Simulation summary

r²SCAN+rVV10 run on t-Hf0.5Zr0.5O2 (101) slab in vacuum (P42/nmc, 5 cation layers), indexed on a 3.6 × 3.6 × 5.2 Å cell, Hf and Zr in alternate planes, with 6 H2O taken up on each face per 45 Å² cell (remark: not checked against measurements) finished: surface stress along the cell's 7.16 Å edge (positive if tensile) = -0.89 N/m, surface stress perpendicular to the cell's 7.16 Å edge (positive if tensile) = 1.26 N/m, magnitude of the shear surface stress along the cell's 7.16 Å edge = 0.21 N/m